Simulation summary

With DFT (r2SCAN), we obtain for GdYO2 (P63/mmc, No. 194) a formation energy of -3.10 eV per atom.
Calculations on SrSi(BO3)2 (R-3, No. 148) with DFT (r2SCAN) yield a distance to the next valence band of 0.05 eV.
Calculations on ThZrGe2O8 (I-4m2) with hybrid DFT (HSE06) yield a computed least direct gap of 5.82 eV, a computed band gap with spin-orbit coupling of 5.34 eV and a computed least direct gap with spin-orbit coupling of 5.57 eV.
With r2SCAN + spin-orbit coupling, we obtain for C17H15BrN2O3 (P-1, No. 2) a valence spin splitting of 0.00 meV, a valence spin splitting coefficient α of 0.00 eV Å, a conduction spin splitting of 0.00 meV and a conduction spin splitting coefficient α of 0.00 eV Å.